Within a mean-field microkinetic model on optB88-vdW//rev-vdW-DF2 (worse than guessing on published processes), three-step thermal ALD of NbSi₂ with Nb(CH₃)₃Cl₂, SiHCl₃ and H₂ pulses, in that order, on Si-terminated NbSi₂(10-12) (doses: 10 Pa for 2 s then 100 Pa for 10 s then 100 Pa for 10 s, with 5 s purges) (remark: this model missed its lab check; the model has no sink for the precursor's carbon, so any that stays limits growth; some by-products' volatility is assumed; saturation is unsure, as dense layers rebuild the surface; no growth of NbSi2, with solid C favoured; that may be false, as this functional puts deposition too far uphill; not yet steady) is found to have a net Nb loading per cycle at T = 100 °C of 0.00 atoms/nm² and a net Si loading per cycle at T = 100 °C of 0.00 atoms/nm².